Simulation summary

The neutral nitrogen interstitial in Zr₃Co₂In₃ [P31m, no. 157] (supercell size: 24 atoms) was studied in GAM, where its density of states within about 0.4 eV of the Fermi level equals 0.673 states/eV per atom.
Hf₄Zr₄Mo₃WIr₄ [P-43m, no. 215] was studied in PBEsol, where its density of states within about 0.4 eV of the Fermi level equals 0.766 states/eV per atom and its energy of mixing from HfZrMoIr and HfZrWIr in the F-43m structure equals 0.214 meV/atom.
Fe2CoPt5Ni4 [P1] was studied in r2SCAN, where its density of states within about 0.4 eV of the Fermi level equals 0.745 states/eV per atom, its spin polarisation near the Fermi level equals -57.89 %, its largest spin moment on one atom equals 3.365 μB and its energy of mixing from FePt3Ni2 and FeCo3Ni2 in the P-1 structure equals -9.738 meV/atom.
RhIn₆ [P4/mmm, no. 123] was studied in HSE06, where its density of states within about 0.4 eV of the Fermi level equals 0.403 states/eV per atom.
Within WC, TiAl3-type TaPd₃ is found to have a density of states within about 0.4 eV of the Fermi level of 0.399 states/eV per atom.
Zr4N [Pm-3m] was studied in OFR2, where its density of states within about 0.4 eV of the Fermi level equals 0.857 states/eV per atom.
The neutral boron interstitial in Hf₂AgCu [P4mm, no. 99] (supercell size: 32 atoms) was studied in OFR2, where its density of states within about 0.4 eV of the Fermi level equals 0.477 states/eV per atom.
Y₂Ir₂O₇ [Fd-3m, no. 227] was studied in TM, where its density of states within about 0.4 eV of the Fermi level equals 0.431 states/eV per atom.